CaSiTeO6 (P-6c2)
functional: r²SCAN
formation energy: -2.30 eV atom⁻¹

HgGa2SiP4 (I-42m)
functional: HSE
mean atomic volume: 20.7 Å3/atom